{"compound": "Ba2TiSnO6", "space_group": "P4/mmm", "system": "P4/mmm order with 33% unlike pairs", "method": "vdW-DF2", "remark": "doubtful: it includes the strain energy of another functional's geometry", "relative energy vs. Fm3̄m ordering [meV/atom]": 15.72}
{"compound": "Sr2AlNbO6", "space_group": "P4/mmm", "system": "P4/mmm order with 67% unlike pairs", "method": "revTPSS", "remark": "doubtful: it includes the strain energy of another functional's geometry", "relative energy vs. Fm3̄m ordering [meV/atom]": 48.81}
{"compound": "Ni2AuIn", "space_group": "P4/mmm", "method": "RPA@r2SCAN", "relative energy vs. Fm3̄m ordering [meV/atom]": 29.81}
{"compound": "Cs₂PbHgCl₆", "space_group": "P4/mmm", "system": "P4/mmm ordering, 67% unlike pairs", "method": "r2SCAN", "relative energy vs. Fm3̄m ordering [meV/atom]": 6.104}
{"compound": "Nb₂MoAl", "space_group": "P4/mmm", "method": "LDA", "remark": "doubtful: it includes the strain energy of another functional's geometry", "relative energy vs. Fm3̄m ordering [meV/atom]": -81.68}
{"compound": "ZrPt₂In", "space_group": "P4₂/mmc", "method": "HSE06", "remark": "doubtful: it includes the strain energy of another functional's geometry", "relative energy vs. Fm3̄m ordering [meV/atom]": 121.1}
{"compound": "VRu₂Ga", "space_group": "Pm3̄m", "method": "PBEsol", "relative energy vs. Fm3̄m ordering [meV/atom]": 34.00}
{"compound": "MgNi₂Ga", "space_group": "Pm3̄m", "method": "r2SCAN", "remark": "doubtful", "relative energy vs. Fm3̄m ordering [meV/atom]": 8.743}